Computed values

Q: What does PET-OMAD-S (machine-learned potential) give for CuAu-ordered CuGaS2 (space group P-4m2)?
A: The formation enthalpy is -0.61 eV atom⁻¹.